Calculated properties

Sn2Si2Ge3 (Cm, #8), Ga_Sn (site 2 of 4), 1/12 substitution | mBEEF (remark: doubtful: it includes the strain energy of another functional's geometry) | energy of substitution -0.17 eV
ZnCu2SiSe2Te2 (C2, #5), Sb_Si, 1/4 substitution | r2SCAN+SOC (remark: doubtful: it includes the strain energy of another functional's geometry) | energy of substitution 1.10 eV